Within PBEsol ΔSCF on r2SCAN+rVV10 geometries, a surface Ta atom (bonded to H and 5 N; 0.7 Å below the adsorbate-free surface's top heavy atom) beside intact adsorbed SiHMe3 on bare cubic TaN(100), distorted (coverage 0.65 per nm²) (remark: its lab check passed, but had no case like this; the thin slab distorts; the surface is metastable, as it has a lower form; the slab is probably too thin, so it may be 0.4 eV off; its calibration, in a metal, may not carry over; at best metastable, as a reacted form is lower) is found to have a Ta 4f7/2 binding energy (referenced to the Fermi level, calibrated to one measured line) of 23.75 eV.
A surface Ta atom (bonded to 10 Ta, and to 2 C and Hf of the adsorbate; 0.1 Å above the adsorbate-free surface's top heavy atom) beside intact adsorbed HfCp(NMe2)3 on adsorbate-free Ta (110) facet (surface coverage 0.81 nm⁻²) was studied in RPBE ΔSCF on r2SCAN+rVV10 geometries (remark: its lab check passed, but had no case like this; partly dissociated, with a bond stretched by over 18%), where its Ta 4f7/2 binding energy (referenced to the Fermi level, calibrated to one measured line) equals 21.99 eV and its ΔEB(Ta 4f7/2) relative to the substrate line equals 0.42 eV.